Compound	Symmetry	Case	Theory	Remark	Result
YPS	Pnma, no. 62	point defect V_S, site 4c at 0.49 0.25 0.69	r2SCAN with HSE06 band edges	further charges may be stable	transition level above valence band (+2/+1) 0.76 eV; transition level below conduction band (+2/+1) 0.15 eV
Ba₂SiTe₂S₂(104̄)	P2₁/m, no. 11	terminated by Ba₀.₅Te₀.₅ (out of Ba₂SiTe₂S₂), with half a layer of Ba₂SiTe₂S₂, Ba₁.₅SiTe₁.₅S₂ (out of Ba₂SiTe₂S₂) and Ba₂SiTe₂S₂ beneath	r2SCAN+rVV10	-	tensile surface stress averaged over directions 0.2 N/m
Ni4Pt	I4/m	(101) surface, ending in Ni over Ni and Pt	r2SCAN meta-GGA	-	surface energy 2.30 J/m²
skutterudite Rh₂Ge₃Se₃(112̄0)	-	Ge-terminated, with Ge₂Se₂ beneath, from the bulk band edges	r2SCAN meta-GGA	-	ionization potential 4.62 eV
Ba₂MnS₃(001)	Pnma, no. 62	Mn-terminated, with S beneath, from the bulk band edges	HSE06 hybrid DFT	-	ionization potential 5.46 eV
Sr₂IrN₂(001)	I4/mmm, no. 139	SrN-terminated, with Ir beneath	r2SCAN meta-GGA	-	outer atoms move out from slab middle (Sr) 0.03 Å; outer atoms move out from slab middle (N) 0.01 Å
C₆H₅K₂NaO₇	P1̄, no. 2	point defect V_Na, in equilibrium with the phases into which the crystal would decompose	r2SCAN+rVV10 with HSE06 band edges	-	formation energy with Fermi level at valence band top (charge -1) 4.31 eV
monoclinic HfO₂	P2₁/c, no. 14	Ba_Hf–Si_Hf complex	r2SCAN meta-GGA	the host may rearrange around Ba_Hf–Si_Hf(+1); a lower state of Ba_Hf–Si_Hf(+1) may be missing; the host may rearrange around Ba_Hf–Si_Hf(0)	transition level above valence band (+1/0) 0.12 eV
Y₃ScO₆	Ia3̄, no. 206	point defect Hᵢ, in the growth that favours it most	r2SCAN with HSE06 band edges	further charges may be stable	formation energy with Fermi level in mid gap 0.64 eV
SrNi₂(PO₄)₂(010)	P1̄, no. 2	NiO-terminated, with O, O, P and O beneath	r2SCAN+U	-	outer atoms move out from slab middle (O) -0.05 Å; outer atoms move out from slab middle (Ni) -0.51 Å
Cr3S4-type FeTi₂S₄(201̄)	C2/m, no. 12	S-terminated, with Ti beneath	r2SCAN meta-GGA	-	work function 5.49 eV
α-Al₂O₃	R3̄c, no. 167	Mg_Al–V_Al complex	r2SCAN meta-GGA	Mg_Al–v_Al(-4) may not be converged; Mg_Al–v_Al can rearrange into a lower defect; v_Al can rearrange into a lower defect	binding energy (positive if they attract) (Mg_Al(-1) + v_Al(-3) → Mg_Al–v_Al(-4)) -1.15 eV
Mg4TeSe2S	P-4m2	Li on Mg's site, site 2g at 0 0.5 0.15	r2SCAN+rVV10 with HSE06 band edges	further charges may be stable	zero phonon line (electron capture at charge 0) 1.76 eV
MoP₀.₅C₀.₅	P6̄m2, no. 187	random substitutional alloy	r2SCAN meta-GGA	-	volume 12.4 Å³ per atom
AgCu2PS4	I-42m	Sr on Ag's site, in the growth that favours it most	r2SCAN with HSE06 band edges	-	formation energy with Fermi level at valence band top (charge +1) 0.73 eV; formation energy with Fermi level at valence band top (charge 0) 2.90 eV; formation energy with Fermi level at valence band top (charge -1) 4.56 eV
BaHg(110)	Pm3̄m, no. 221	BaHg-terminated, with BaHg beneath	r2SCAN meta-GGA	-	tensile surface stress averaged over directions 0.4 N/m